1. PbSi5 [C2/m], +1.2% (001) biaxial strain: DFT-LDA volume 23.0 Å³/atom
2. MoRu3 [P63/mmc]: HISS volume 13.5 Å³/atom
3. SnSi7 [Amm2], +2.25% uniaxial strain along [001]: r²SCAN volume 22.0 Å³/atom
4. ordered BaAs0.25P2.75 [P1]: optB88-vdW volume 26.3 Å³/atom
5. NbPd2 [I4/mmm]: TM volume 15.7 Å³/atom
6. BaSrBiSbO6 [Cm]: r2SCAN+D3(BJ)-ATM volume 15.1 Å³/atom
7. Mg4RhPd2Au [R-3m], [0001] axis strained uniaxially by +1%: PET-MAD-S 1.6 (machine-learned potential) volume 15.9 Å³/atom
8. Fr2Mn2BrCl5 [Amm2]: r2SCAN+rVV10 (remark: not the ground state) volume 29.4 Å³/atom
9. Mg3Hf4Zr2 [P-1], at a pressure of 2 GPa: PET-MAD-S 1.6 (machine-learned potential) volume 22.2 Å³/atom
10. ordered Ta0.75Nb0.25NO [P1]: GGA-PBEsol volume 10.6 Å³/atom
11. Cd4Zn3S5Te2 [R3m]: Stillinger-Weber (force field) volume 24.7 Å³/atom
12. Ta2NbVN4 [Pmm2]: GGA-PBEsol volume 10.1 Å³/atom